monoclinic Hf₄C₃O (Pm, #6), NSP calculation by DFT-r2SCAN -> enthalpy of formation -1.56 eV/atom
(102) monoclinic Ba₃In₂(AsO₄)₄ surface (P2₁/c, #14) by DFT-r2SCAN -> specific surface energy 0.81 J/m^2
tetragonal SrPdSn₃ (I4mm, #107), neutral Sr vacancy, under strontium-rich conditions by DFT-r2SCAN -> defect formation energy 2.87 eV
monoclinic Ag₂(ClO₄)(SCN) (C2/c, #15), Li interstitial by the study of a defect (r2SCAN, against HSE06's band edges) -> formation energy of the defect with the Fermi level at mid-gap, under growth conditions that favour it 2.33 eV, interstitial formation energy at mid-gap (elemental reference) -1.68 eV
trigonal Sr₂₄Hf₅TiO₃₆ (P-3, #147) by r2SCAN0 -> density 5.94 g/cc, energy above the convex hull of competing phases 70 meV/atom
Hf24MnSi15 (Imm2) by DFT-r2SCAN -> enthalpy of formation -0.78 eV/atom
VFeSi (P-62m) by DFT-r2SCAN -> density 6.10 g/cc, energy above the convex hull of competing phases 16 meV/atom, cohesive energy of the solid 5.09 eV/atom, DOS(E_F) 0.66 per eV per atom
LiNi2Sn (Fm-3m), (110) surface, no spin by DFT-r2SCAN -> specific surface energy 1.11 J/m^2
LiAsSe2 (Cc) by r2SCAN+rVV10 -> incompressibility 25 GPa
(11-1) monoclinic Ag₈In₇IrTe₈Se₈ surface (C2, #5) by r2SCAN+rVV10 (remark: perhaps lowered by a distortion) -> specific surface energy 0.46 J/m^2
La2Ir2Ga (C2/c), (101) surface by DFT-r2SCAN -> work function Φ 3.13 eV
VCr2C (Cmcm), (041) surface, no spin by DFT-r2SCAN -> work function Φ 4.28 eV
MgFeGaO4 (P4122) by r2SCAN+U -> maximum on-site magnetic moment 4.00 Bohr magnetons, magnetization 0.00 T, energy of the lowest non-ferromagnetic order relative to the ferromagnetic state -8 meV per magnetic atom
(10-1) beta′-MoO₃ surface (P2₁/c, #14) by r2SCAN+U (remark: perhaps lowered by a distortion) -> specific surface energy 0.50 J/m^2
triclinic Pb₇MgZr₈O₂₄ (P1, #1) by B3LYP -> density 7.17 g/cc, energy above the convex hull of competing phases 76 meV/atom
InO(OH) (Pmn21) by DFT-HSE06 -> enthalpy of formation -1.43 eV/atom